* LaHCl2 in R3m, #160, 2D sheet, 2 layers: r²SCAN+D3(BJ) ionization potential 7.9 eV
* Hf4ZnInN2 in P-6m2, #187, neutral N vacancy, 32-atom cell: DFT-LDA density of states within about 0.4 eV of the Fermi level 0.453 states/eV per atom
* FePtNi2 in P4/mmm, #123, Cu at the Fe position, 1 in 8: r²SCAN density of states within about 0.4 eV of the Fermi level 0.568 states/eV per atom, spin polarisation near the Fermi level -53.83 %, net spin moment of the cell 38.48 μB, largest spin moment on one atom 3.363 μB
* Hf4SiC2 in P2_1/m, #11, Ge at the C position, 1 in 8: HSE12s density of states within about 0.4 eV of the Fermi level 0.332 states/eV per atom
* C40 TiSi2 in P6_222, #180, (0001) surface, 10.9 Å film: HSE03 (remark: doubtful: it includes the strain energy of another functional's geometry) surface energy 2.0 J/m2
* Ag2TcBr6 in R-3, sheet, 2 layers: r²SCAN+rVV10 work function 6.1 eV
* Hf3Rh4In in R-3m, #166, neutral Hf on the Rh site (8-fold site), 32-atom cell: r²SCAN mean outward shift of the defect site's first shell of neighbours 0.065 Å, largest shift of a host atom 0.102 Å
* Hf4Ir3RhAs4 in P-43m: PET-OMat-S+D3(BJ) (machine-learned potential) transverse speed of sound in a polycrystal 2.106 km/s, elastic Debye temperature 266.0 K